* calcium tantalum oxide (CaTa2O6) (space group P-31m, trigonal): r2SCAN hole effective mass mh* in the (001) plane 4.0 mₑ, hole effective mass along the c axis 2.8 mₑ
* BaCa2GeBr8 (space group P2/m, monoclinic): r2SCAN+rVV10 effective hole mass 21° away from the [10−1] direction 0.69 mₑ, valence-band hole effective mass at an angle of 22° to the reciprocal axis a* 2.5 mₑ, b-axis hole mass mh,b 3.4 mₑ
* C12H12Cu2O4S4 (space group P21/c, monoclinic): r2SCAN+rVV10 hole band mass in a direction inclined at 9° to [100] 20 mₑ, hole mass transverse to that direction 28 mₑ
* YMgTiS4 (space group Imma): r2SCAN mh* along a 2.8 mₑ, b-axis hole mass mh,b 4.6 mₑ, hole effective mass along the c axis 7.3 mₑ
* C14H10FNO2 (space group P21, monoclinic): r2SCAN+rVV10 mh* along a 1.3 mₑ
* Ca2CeZrN4 (space group P2/m): r2SCAN hole band mass in a direction inclined at 2° to [100] 0.41 mₑ, b-axis hole mass mh,b 0.75 mₑ, hole effective mass at 2° from the normal to the ab plane 1.7 mₑ
* strontium vanadium nitride (Sr3VN3) (space group Cmcm, orthorhombic): r2SCAN hole effective mass along the c axis 1.1 mₑ
* C3H2F3N3S (space group P21/c, monoclinic): r2SCAN+rVV10 b-axis hole mass mh,b 4.5 mₑ, hole effective mass along the c axis 8.6 mₑ
* monoclinic TbO(OH): r2SCAN mh* along a 1.1 mₑ, b-axis hole mass mh,b 1.5 mₑ, out-of-plane hole effective mass (⊥ ab) 9.8 mₑ
* rubidium lead protactinium oxide (RbPbPaO5) (space group C2/c, monoclinic): r2SCAN hole effective mass along the c axis 0.61 mₑ, b-axis hole mass mh,b 6.0 mₑ, mh* normal to the bc plane 14 mₑ
* K3LaNd2O6 (space group C2/m): r2SCAN b-axis hole mass mh,b 2.4 mₑ, hole effective mass at 22° from the normal to the ab plane 2.6 mₑ, hole effective mass along [10−1] 8.1 mₑ
* Gd6MgSi2S14 (space group P3): r2SCAN hole effective mass mh* in the (001) plane 2.9 mₑ, hole effective mass along the c axis 0.84 mₑ
* rubidium copper ruthenium fluoride (RbCuRuF6) (space group C2/c, monoclinic): r2SCAN valence-band hole effective mass at an angle of 4° to the reciprocal axis a* 3.0 mₑ, b-axis hole mass mh,b 8.9 mₑ, hole effective mass at 4° from the c axis 21 mₑ
* silver gallium tin sulfide (AgGaSnS4) (space group I-4, tetragonal): r2SCAN+rVV10 hole effective mass mh* in the (001) plane 1.9 mₑ, hole effective mass along the c axis 2.6 mₑ
* mercury iron plutonium oxide (HgFePuO6) (space group P-31c, trigonal): r2SCAN+U hole effective mass mh* in the (001) plane 9.8 mₑ, hole effective mass along the c axis 5.5 mₑ
* Cd3Tl2Sb3 (space group C2/m): r2SCAN+rVV10 b-axis hole mass mh,b 0.23 mₑ, effective hole mass 20° away from the [101] direction 0.33 mₑ, effective hole mass 3° away from the [10−1] direction 0.69 mₑ